Calculated properties

Crystal; Space group; System; Method; Result
In2GaNSb2; P3m1; (11-20) surface, 8.2 Å film; PBEsol; ionization potential 4.63 eV
GeHfO3; R3m; -; r2SCAN+D3(BJ); formation energy -2.66 eV/atom